First-principles data

| crystal | symmetry | functional | G-modulus [GPa] | modulus of elasticity in tension [GPa] |
|---|---|---|---|---|
| NbC8 | P6/mmm | PBEsol | 131 | 332 |
| ordered W0.75Mo0.25 | Pm-3n | r2SCAN+rVV10 | 140 | 364 |